First-principles data

| compound | system | theory | result |
|---|---|---|---|
| antipolar orthorhombic (Pbca) Hf0.5Zr0.5O2 with Ga on 6.25% of the cation sites and compensating vacancies on 1.56% of the O sites | clamped to the polar phase's (111) plane at +3% biaxial strain, in its own lowest orientation, one quasi-random Hf15Zr15Ga2O63 cell | r²SCAN+rVV10 | average QTAIM atomic charge of Ga 1.99 e; average QTAIM atomic charge of Hf 2.73 e; average QTAIM atomic charge of Zr 2.68 e; average QTAIM atomic charge of O -1.35 e |
| layered hexagonal (held flat) GaN with Sc on 16.7% of the cation sites, with the dopants confined to every second basal plane | stress-free, Ga40Sc8N48 cell | r²SCAN+rVV10 | average QTAIM atomic charge of Ga 1.69 e; average QTAIM atomic charge of Sc 1.90 e; average QTAIM atomic charge of N -1.73 e |